Relaxed structures from a DFT study of SiMe3(NHSiMe3) adsorbed on Si(111), with one Cl on each top Si atom

They can include metastable forms and reference structures, such as a clean host or a free molecule. Learned potentials proposed many of the starting structures, and made any amorphous part.

A slab (C6Cl9H28NSi56), relaxed in r2SCAN+rVV10 with the first 27 atoms held:
100
Lattice="11.531 0 0 -5.7655 9.9862 0 0 0 35" pbc="T T F"
H 1.921 1.11 5
H 5.765 1.11 5
H 9.609 1.11 5
H 0 4.439 5
H 3.843 4.439 5
H 7.687 4.439 5
H -1.922 7.767 5
H 1.921 7.767 5
H 5.765 7.767 5
Si 1.922 1.11 6.495
Si 5.766 1.11 6.495
Si 9.609 1.11 6.495
Si 0 4.438 6.495
Si 3.844 4.438 6.495
Si 7.687 4.438 6.495
Si -1.922 7.767 6.495
Si 1.922 7.767 6.495
Si 5.766 7.767 6.495
Si 0 0 7.28
Si 3.844 0 7.28
Si 7.687 0 7.28
Si -1.922 3.329 7.28
Si 1.922 3.329 7.28
Si 5.766 3.329 7.28
Si -3.844 6.657 7.28
Si 0 6.657 7.28
Si 3.844 6.657 7.28
Si 0.001 0.001 9.628
Si 7.688 0.001 9.628
Si -1.922 3.329 9.629
Si 1.921 3.33 9.628
Si 5.766 3.329 9.629
Si -3.843 6.657 9.629
Si 0 6.657 9.629
Si 3.845 6.658 9.629
Si -1.921 9.985 9.628
Si 0.001 2.22 10.415
Si 3.843 2.219 10.411
Si 7.688 2.219 10.417
Si -1.922 5.547 10.417
Si 1.923 5.549 10.415
Si 5.766 5.548 10.416
Si -3.842 8.876 10.415
Si 0.003 8.876 10.413
Si 3.845 8.877 10.415
Si 0.002 2.221 12.77
Si 3.841 2.218 12.764
Si 7.688 2.22 12.773
Si -1.921 5.547 12.773
Si 5.767 5.548 12.773
Si 1.923 5.551 12.771
Si -3.841 8.877 12.769
Si 0.004 8.875 12.768
Si 3.845 8.879 12.769
Si 1.922 1.109 13.541
Si 5.763 1.109 13.532
Si 9.613 1.111 13.54
Si 0.003 4.44 13.541
Si 3.844 4.435 13.535
Si 7.688 4.438 13.546
Si -1.917 7.768 13.539
Si 1.926 7.769 13.546
Si 5.767 7.769 13.537
Cl 1.92 1.106 15.603
Cl 5.743 1.103 15.595
Cl 9.619 1.117 15.603
Cl 0.007 4.444 15.602
Cl 3.835 4.42 15.599
Cl 7.677 4.431 15.612
Cl -1.909 7.769 15.599
Cl 1.936 7.774 15.608
Cl 5.766 7.774 15.6
H -3.757 6.74 17.561
H 7.564 1.317 17.712
H -1.818 3.535 17.697
H 4.758 5.99 17.775
H 6.252 3.708 18.336
C -3.741 6.867 18.645
C 7.645 1.278 18.8
C -1.761 3.461 18.785
C 4.839 6.136 18.855
H -3.961 7.916 18.862
H 8.399 0.524 19.042
H -0.976 2.74 19.031
H -2.721 6.666 18.984
N 6.858 4.059 19.067
H 4.592 7.181 19.06
H 6.688 0.931 19.198
H -1.444 4.436 19.165
H 4.082 5.513 19.337
Si 8.117 2.945 19.5
Si 6.557 5.721 19.465
C 6.663 5.987 21.312
C 8.293 2.825 21.357
H 9.013 2.043 21.614
H 6.341 7.002 21.56
H 7.682 5.874 21.686
H 7.342 2.575 21.832
H 8.653 3.754 21.801
H 6.027 5.288 21.859

A slab (C6Cl9H28NSi56), relaxed in r2SCAN+rVV10 with the first 27 atoms held:
100
Lattice="11.531 0 0 -5.7655 9.9862 0 0 0 35" pbc="T T F"
H 1.921 1.11 5
H 5.765 1.11 5
H 9.609 1.11 5
H 0 4.439 5
H 3.843 4.439 5
H 7.687 4.439 5
H -1.922 7.767 5
H 1.921 7.767 5
H 5.765 7.767 5
Si 1.922 1.11 6.495
Si 5.766 1.11 6.495
Si 9.609 1.11 6.495
Si 0 4.438 6.495
Si 3.844 4.438 6.495
Si 7.687 4.438 6.495
Si -1.922 7.767 6.495
Si 1.922 7.767 6.495
Si 5.766 7.767 6.495
Si 0 0 7.28
Si 3.844 0 7.28
Si 7.687 0 7.28
Si -1.922 3.329 7.28
Si 1.922 3.329 7.28
Si 5.766 3.329 7.28
Si -3.844 6.657 7.28
Si 0 6.657 7.28
Si 3.844 6.657 7.28
Si 0.001 0 9.629
Si 3.843 0 9.628
Si -1.92 3.329 9.628
Si 1.923 3.328 9.628
Si 5.766 3.328 9.628
Si -3.842 6.658 9.629
Si 0.001 6.657 9.628
Si 3.845 6.658 9.628
Si 1.924 9.984 9.627
Si 0.002 2.22 10.416
Si 3.845 2.218 10.415
Si 7.689 2.217 10.409
Si -1.92 5.548 10.415
Si 1.924 5.546 10.414
Si 5.767 5.548 10.413
Si -3.844 8.876 10.417
Si 0.001 8.877 10.409
Si 3.847 8.876 10.418
Si 0.003 2.222 12.771
Si 3.845 2.218 12.771
Si 7.689 2.216 12.761
Si -1.919 5.548 12.771
Si 1.923 5.547 12.769
Si 5.768 5.549 12.768
Si -3.843 8.877 12.773
Si 0.001 8.878 12.761
Si 3.848 8.877 12.774
Si 1.923 1.11 13.544
Si 5.77 1.108 13.538
Si 9.612 1.113 13.537
Si 0.003 4.44 13.547
Si 3.848 4.438 13.536
Si 7.689 4.433 13.53
Si -1.918 7.769 13.535
Si 1.921 7.768 13.53
Si 5.77 7.765 13.549
Cl 1.921 1.108 15.606
Cl 5.776 1.105 15.6
Cl 9.611 1.122 15.597
Cl 0.009 4.449 15.609
Cl 3.852 4.431 15.602
Cl 7.687 4.42 15.591
Cl 5.773 7.744 15.615
Cl -1.905 7.779 15.597
Cl 1.901 7.766 15.59
H 3.745 8.879 17.463
H -3.421 6.426 17.619
H 2.59 5.905 17.789
H 5.343 5.972 18.325
C 3.582 8.989 18.537
H -4.383 9.213 18.574
H 8.017 5.033 18.702
C -3.36 6.115 18.664
H 2.58 9.403 18.682
C 2.479 6.15 18.849
H 4.303 9.726 18.901
H -2.343 6.312 19.01
H 1.478 6.568 18.982
N 5.343 6.643 19.082
H 2.53 5.216 19.414
Si 3.796 7.35 19.416
C -4.309 8.864 19.608
Si 6.916 7.02 19.709
H -3.314 9.121 19.981
H -5.033 9.43 20.201
C 3.635 7.666 21.252
C 7.096 6.477 21.49
H 2.656 8.099 21.477
H 6.934 5.4 21.585
H 4.387 8.374 21.609
H 3.737 6.747 21.833
H -3.434 6.7 21.867
H 6.379 6.976 22.144

A slab (C6Cl9H28NSi56), relaxed in r2SCAN+rVV10 with the first 27 atoms held:
100
Lattice="11.531 0 0 -5.7655 9.9862 0 0 0 35" pbc="T T F"
H 1.921 1.11 5
H 5.765 1.11 5
H 9.609 1.11 5
H 0 4.439 5
H 3.843 4.439 5
H 7.687 4.439 5
H -1.922 7.767 5
H 1.921 7.767 5
H 5.765 7.767 5
Si 1.922 1.11 6.495
Si 5.766 1.11 6.495
Si 9.609 1.11 6.495
Si 0 4.438 6.495
Si 3.844 4.438 6.495
Si 7.687 4.438 6.495
Si -1.922 7.767 6.495
Si 1.922 7.767 6.495
Si 5.766 7.767 6.495
Si 0 0 7.28
Si 3.844 0 7.28
Si 7.687 0 7.28
Si -1.922 3.329 7.28
Si 1.922 3.329 7.28
Si 5.766 3.329 7.28
Si -3.844 6.657 7.28
Si 0 6.657 7.28
Si 3.844 6.657 7.28
Si -1.918 3.328 9.628
Si 1.923 3.328 9.629
Si 5.767 3.328 9.628
Si -3.843 6.657 9.629
Si 0 6.655 9.628
Si 3.845 6.656 9.629
Si -5.764 9.985 9.629
Si -1.921 9.985 9.628
Si 1.923 9.984 9.628
Si 0.004 2.217 10.418
Si 3.846 2.219 10.413
Si 7.692 2.219 10.41
Si -1.921 5.546 10.415
Si 1.923 5.547 10.415
Si 5.767 5.546 10.417
Si -3.842 8.876 10.416
Si 0.001 8.874 10.413
Si 3.845 8.874 10.415
Si 0.005 2.216 12.775
Si 3.847 2.217 12.768
Si 7.694 2.219 12.762
Si -1.922 5.544 12.77
Si 1.923 5.547 12.77
Si 5.768 5.545 12.773
Si -3.842 8.874 12.772
Si 0.001 8.872 12.767
Si 3.845 8.872 12.77
Si 1.93 1.107 13.546
Si 5.774 1.107 13.525
Si 9.612 1.105 13.538
Si 0.002 4.437 13.539
Si 3.845 4.436 13.539
Si 7.689 4.433 13.545
Si -1.921 7.762 13.539
Si 1.923 7.765 13.542
Si 5.768 7.765 13.544
Cl 1.96 1.111 15.611
Cl 5.797 1.111 15.585
Cl 9.611 1.099 15.599
Cl 0 4.442 15.602
Cl 3.841 4.44 15.604
Cl 7.684 4.424 15.607
Cl -1.923 7.755 15.6
Cl 1.916 7.767 15.604
Cl 5.769 7.768 15.606
H -0.114 2.262 17.585
H -1.459 9.775 17.612
H 5.17 2.923 17.792
H -4.68 9.344 18.006
H 2.517 2.696 18.488
C -0.268 2.31 18.665
C -1.202 9.749 18.672
H -0.141 9.494 18.755
H 10.25 1.957 18.87
C 5.331 2.729 18.855
H 6.378 2.439 18.977
H -0.217 3.361 18.964
N 2.561 1.921 19.137
H -1.772 8.935 19.126
C -4.904 9.474 19.067
H 5.619 9.091 19.251
H 5.183 3.67 19.392
Si 4.177 1.403 19.492
Si 1.006 1.286 19.57
H -4.21 8.844 19.63
C 4.407 1.18 21.335
C 0.707 1.404 21.412
H 5.446 0.93 21.563
H 3.789 0.366 21.723
H -0.292 1.038 21.666
H 0.783 2.437 21.757
H 4.149 2.087 21.886
H 1.426 0.812 21.982

A slab (C6Cl9H28NSi56), relaxed in r2SCAN+rVV10 with the first 27 atoms held:
100
Lattice="11.531 0 0 -5.7655 9.9862 0 0 0 35" pbc="T T F"
H 1.921 1.11 5
H 5.765 1.11 5
H 9.609 1.11 5
H 0 4.439 5
H 3.843 4.439 5
H 7.687 4.439 5
H -1.922 7.767 5
H 1.921 7.767 5
H 5.765 7.767 5
Si 1.922 1.11 6.495
Si 5.766 1.11 6.495
Si 9.609 1.11 6.495
Si 0 4.438 6.495
Si 3.844 4.438 6.495
Si 7.687 4.438 6.495
Si -1.922 7.767 6.495
Si 1.922 7.767 6.495
Si 5.766 7.767 6.495
Si 0 0 7.28
Si 3.844 0 7.28
Si 7.687 0 7.28
Si -1.922 3.329 7.28
Si 1.922 3.329 7.28
Si 5.766 3.329 7.28
Si -3.844 6.657 7.28
Si 0 6.657 7.28
Si 3.844 6.657 7.28
Si 0 -0.001 9.629
Si 3.843 0 9.629
Si 7.688 0 9.628
Si -1.919 3.33 9.627
Si 1.922 3.329 9.629
Si 5.766 3.329 9.628
Si -3.844 6.658 9.629
Si 0 6.657 9.629
Si 3.842 6.657 9.628
Si 0.002 2.218 10.416
Si 3.844 2.22 10.414
Si 7.691 2.22 10.408
Si -1.921 5.548 10.417
Si 1.921 5.547 10.419
Si 5.765 5.548 10.413
Si -3.843 8.876 10.417
Si 0 8.876 10.414
Si 3.844 8.875 10.415
Si 0.002 2.218 12.772
Si 3.843 2.22 12.769
Si 7.692 2.221 12.76
Si -1.921 5.548 12.773
Si 1.92 5.546 12.776
Si 5.762 5.549 12.767
Si -3.844 8.876 12.773
Si -0.001 8.874 12.768
Si 3.843 8.873 12.771
Si 1.924 1.108 13.544
Si 5.772 1.111 13.521
Si 9.61 1.106 13.534
Si -0.001 4.436 13.547
Si 3.845 4.438 13.545
Si 7.684 4.439 13.533
Si -1.922 7.767 13.544
Si 1.92 7.766 13.545
Si 5.766 7.766 13.543
Cl 1.935 1.111 15.606
Cl 5.802 1.132 15.584
Cl 9.612 1.105 15.598
Cl -0.01 4.428 15.608
Cl 3.849 4.434 15.606
Cl 7.663 4.444 15.595
Cl -1.916 7.772 15.606
Cl 1.911 7.773 15.609
Cl 5.767 7.762 15.606
H 4.074 2.131 17.569
H 9.289 3.299 17.566
H -0.295 9.253 17.779
H 7.409 1.204 18.242
H 6.643 4.809 18.479
C 9.49 3.12 18.623
C 4.041 2.16 18.659
H 10.075 2.199 18.701
C -0.517 9.341 18.845
N 6.982 1.687 19.021
H 3.053 1.808 18.97
H 4.128 3.208 18.962
H -1.41 3.938 18.981
H -1.529 8.957 18.998
Si 5.396 1.124 19.435
H 0.174 8.689 19.384
C 6.952 4.609 19.508
Si 7.922 3.011 19.634
H 7.543 5.461 19.855
H 6.047 4.572 20.121
C 5.16 1.21 21.288
C 8.397 2.752 21.426
H 4.185 0.798 21.562
H 8.943 1.815 21.552
H 5.185 2.24 21.653
H 5.927 0.646 21.822
H 9.045 3.564 21.769
H 7.531 2.723 22.088
